Computed values

Calculations on MgSnO$_{2}$ (P2$_{1}$/m) with MACE-MPA-0+D3(BJ) (machine-learned potential) yield a mean atomic volume of 15.6 Å³ per atom.
With MACE-MPA-0 (machine-learned potential), we obtain for NbMo2Al6 (C222) a mean atomic volume of 15.8 Å³ per atom.
Calculations on InSc$_{3}$N$_{4}$ (R$\bar{3}$m) (-0.75% [1$\bar{1}$00] uniaxial strain) with CHGNet 0.3.0 (machine-learned potential) yield a mean atomic volume of 11.8 Å³ per atom.
With rev-vdW-DF2, we obtain for GeGa$_{2}$S$_{4}$ (R$\bar{3}$m) (pressurized to 8 GPa) a mean atomic volume of 17.0 Å³ per atom.